Calculated properties

formula	space group	system	method	remark	result	experimental value
monoclinic Y2GeSiO7	Cm	-	MACE-MPA-0+D3(BJ) (machine-learned potential)	-	bulk modulus 128 GPa	-
cubic PbTiO3	-	-	GGA-PBE	-	energy relative to the R3m structure 20.59 meV/atom	-
As2STe2	-	ultrathin sheet	PBE+D3	doubtful	ionization potential 5.89 eV	-
tetragonal Hf5CN4	I4/mmm	-3% uniaxial deformation along [110]	PET-OMat-S (machine-learned potential)	-	volume 11.6 Å³/atom	-
tetragonal Eu2NiSi12	P4/nbm	-	PBE+U	-	lattice constant a 6.131 Å; lattice constant c 13.97 Å	-
monoclinic CdHg4ZnSe6	Cm	-	Stillinger-Weber (force field)	-	bulk modulus 55 GPa	-
tetragonal MoReB2	I41md	-	MACE-MPA-0 (machine-learned potential)	-	bulk modulus 385 GPa	-
tetragonal Li12ReMoN8	P-4m2	-	PET-OMat-S (machine-learned potential)	-	shear modulus (Hill average) 68.39 GPa; Young's modulus (Hill average) 158.8 GPa; elastic constant C11 179.1 GPa; elastic constant C12 46.95 GPa; elastic constant C13 27.11 GPa; elastic constant C33 149.1 GPa	-
SiCO4	Cmmm	-	DFT-LDA	-	theoretical smallest direct gap 2.577 eV	-
tetragonal Ti7C3N4	I4mm	-	GGA-PBEsol	-	volume 9.6 Å³/atom	-
rhombohedral SnZnS2	R3m	-	rev-vdW-DF2	-	volume 24.7 Å³/atom	-
tetragonal LaLuAl2O6	I-42m	+2.4% uniaxial deformation along [001]	GGA-PBE	-	hole mass (harmonic mean over directions) 0.946 m_e; energy relative to the unstrained cell 4.839 meV/atom; uniaxial stress, positive in tension 6.132 GPa	-
monoclinic ZrTi3N4	C2/m	uniaxially strained by +1.5% along [001], zero transverse strain	GFN1-xTB (tight binding)	-	energy relative to the unstrained cell 2.907 meV/atom; uniaxial stress, positive in tension 5.510 GPa	-
orthorhombic TiVGe2	Cmmm	-	GGA-PBEsol	-	volume 14.8 Å³/atom	-
monoclinic GeSn5N8	Pm	-	GGA-PBE	-	density 5.691 g/cm³; mean distance to the nearest neighbour 1.998 Å; lattice constant a 8.698 Å; lattice constant b 3.408 Å; lattice constant c 8.799 Å; β of the conventional cell 119.5 °	-
NiFe	Pm-3m	-	GGA-PBE	-	density of states within about 0.2 eV of the Fermi level 1.520 states/eV per atom; mean Fermi velocity 2.525 10⁵ m/s; spin polarisation near the Fermi level -79.98 %; largest spin moment on one atom 2.939 μB	Fe0.5Ni0.5 (alloy, Fm-3m): ordered moment = 2.54 μB (single crystal, for Fe, 300 K, disordered, neutron scattering)